Computed values

LaRhAs (space group No. 109) / r²SCAN / phonon energy ħω below which 50% of the resistivity ρ(77 K) arises: 10 meV
Y3GaSi3 (space group No. 44) / r²SCAN / phonon energy ħω below which 50% of the resistivity ρ(77 K) arises: 16 meV
CaPd2Si2 (space group No. 139) / r²SCAN / phonon energy ħω below which 50% of the resistivity ρ(77 K) arises: 12 meV
Ba3GaGe3 (space group Imm2) / r²SCAN / phonon energy ħω below which 50% of the resistivity ρ(77 K) arises: 7.5 meV
PrZn3 (space group No. 62) / r²SCAN / phonon energy ħω below which 50% of the resistivity ρ(77 K) arises: 8.8 meV
GaZr3N2 (space group P63/mmc) / r²SCAN / phonon energy ħω below which 50% of the resistivity ρ(77 K) arises: 19 meV
La4Sb3 (space group I-43d) / r²SCAN / phonon energy ħω below which 50% of the resistivity ρ(77 K) arises: 8.7 meV
rock-salt NbC (space group Fm-3m) / r²SCAN / phonon energy ħω below which 50% of the resistivity ρ(77 K) arises: 17 meV